Computed values

Compound & Space group & Functional & Result \\
\hline
Mn4NCl5 & C2/c & r2SCAN+U & energy of formation -1.19 eV per atom \\
LaMnSiF & P4/nmm & r²SCAN & net moment 0.00 μB per atom \\
BaLuMgO₂(BO₃) & P4bm & r²SCAN & strain at the best match to Si(001) that keeps its symmetry 1.1 %; smallest cell that fits Si(001) within 2% 30 Å²; strain at the best simple match to Si(001) that keeps its symmetry 1.1 %; strain at the best simple match to Si(001) 1.1 % \\
Cr₂O₃ & R3̄c & r²SCAN & smallest cell that fits Fe(001) within 2% 172 Å²; strain at the best simple match to Fe(001) 15.6 % \\